{"compound": "P4/mmm K2PtCl4(001) on Fm-3m NaF(100)", "method": "r2SCAN+rVV10", "work of separation [J m⁻²]": 0.203, "minimum distance across the interface d_min [Å]": 2.62, "potential step due to the interface dipole [eV]": -0.827}
{"compound": "film of fcc Ag(111) on β-FeSi2(201)", "method": "r2SCAN+rVV10", "remark": "this method failed a lab check: work of separation", "work of separation [J m⁻²]": 2.15}
{"compound": "film of orthorhombic ScGe2(021) on delafossite PtCoO2(0001)", "method": "r2SCAN+rVV10", "work of separation [J m⁻²]": 5.07, "minimum distance across the interface d_min [Å]": 2.29, "work function difference (film minus the substrate) [eV]": -0.537}
{"compound": "film of rhombohedral GeSb2Te4(0001) on cubic AlP(110)", "method": "r2SCAN+rVV10", "work of separation [J m⁻²]": 0.335, "minimum distance across the interface d_min [Å]": 2.90, "potential step due to the interface dipole [eV]": -0.549}